Computed values

Task: estimate the r2SCAN meta-GGA result for RbFe₂S₃ (space group Cmcm, orthorhombic) (-0.8% uniaxial strain parallel to [100]).
Answer: magnetic moment 0.83 μ_B/atom

Task: estimate the GGA-PBEsol result for Li₈S₃O (space group Pm-3m, cubic) (+2.25% isotropic strain within the (001) plane).
Answer: average volume per atom 13.8 A^3/atom